DFT results

Formula; System; Method; Remark; Short lattice constant of the pseudocubic cell [Å]; bpc (apc ≤ bpc ≤ cpc) [Å]; Longest pseudocubic lattice parameter [Å]
antipolar o-ZrO₂ (Pbca) with 12.5% of cation sites occupied by Al and 6.25% by W; 0 GPa, Zr₂₆Al₄W₂O₆₄ quasirandom supercell, single configuration; PBEsol; not checked against measurements; 4.966; 5.030; 5.191
Pbca-Hf₀.₅Zr₀.₅O₂ (antipolar orthorhombic polymorph); on a (101) polar-phase template at -2% epitaxial strain, in its own energetically favored orientation, one Hf₁₆Zr₁₆O₆₄ quasirandom configuration; r²SCAN+rVV10; not checked against measurements; 4.939; 5.051; 5.233
Sn-doped polar orthorhombic HfO₂ (Pca2₁) with Sn on 6.25% of cation sites; on a (111) polar-phase template at 0% epitaxial strain, in its own energetically favored orientation, one Hf₃₀Sn₂O₆₄ quasirandom configuration; r²SCAN+rVV10; not checked against measurements; 5.013; 5.043; 5.237
orthorhombic antipolar ZrO₂ (space group No. 61, Pbca) containing zinc on 3.12% of its cation sites and charge-balancing oxygen vacancies on 1.56% of its O sites; on a (001) polar-phase template at +2% epitaxial strain, in its own energetically favored orientation, one Zr₃₁ZnO₆₃ quasirandom configuration; r2SCAN; not checked against measurements; 4.966; 5.171; 5.386
orthorhombic antipolar Hf₀.₅Zr₀.₅O₂ (space group No. 61, Pbca) containing magnesium on 3.12% of its cation sites and charge-balancing oxygen vacancies on 1.56% of its O sites; on a (001) polar-phase template at +3% epitaxial strain, in its own energetically favored orientation, one Zr₁₆Hf₁₅MgO₆₃ quasirandom configuration; LDA; not checked against measurements; 4.847; 5.145; 5.343
monoclinic P21/c HfO₂ co-doped with Al (6.25%) and W (3.12%) on the cation sublattice; 0 GPa, Hf₂₉Al₂WO₆₄ quasirandom supercell, single configuration; r²SCAN+rVV10; not checked against measurements; 5.072; 5.126; 5.282
Ge-doped t-Hf₀.₇₅Zr₀.₂₅O₂ (P42/nmc, 3.12% Ge on cation sites); 0 GPa, Hf₂₃Zr₈GeO₆₄ quasirandom supercell, single configuration; HSE06; not checked against measurements; 5.058; 5.058; 5.193
antipolar o-HfO₂ (Pbca) with 3.12% of cation sites occupied by Al and 3.12% by V; 0 GPa, Hf₃₀AlVO₆₄ quasirandom supercell, single configuration; PBEsol; not checked against measurements; 4.973; 5.030; 5.192
antipolar orthorhombic Pbca Hf₀.₇₅Zr₀.₂₅O₂ with 6.25% uncompensated O vacancies on the O sites; 0 GPa, Hf₂₄Zr₈O₆₀ quasirandom supercell, single configuration; r2SCAN; not checked against measurements; 5.017; 5.042; 5.235
non-polar Pbcn phase of HfO₂ with 12.5% of the cations replaced by Cr and 3.12% of the O sites vacant for charge compensation; 0 GPa, Hf₂₈Cr₄O₆₂ quasirandom supercell, single configuration; PBEsol; not checked against measurements; 4.894; 5.172; 5.630
P21/c ZrO₂ co-doped with 6.25% Y on the cation sublattice and 3.12% H on the anion sublattice; 0 GPa, Zr₃₀Y₂O₆₂H₂ quasirandom supercell, single configuration; PBEsol; not checked against measurements; 5.150; 5.208; 5.317
antipolar Hf₀.₅Zr₀.₅O₂ (orthorhombic, Pbca, No. 61) with site occupancies of 3.12% La (cation) and 1.56% F (anion); 0 GPa, Zr₁₆Hf₁₅LaO₆₃F quasirandom supercell, single configuration; LDA; not checked against measurements; 4.993; 5.040; 5.206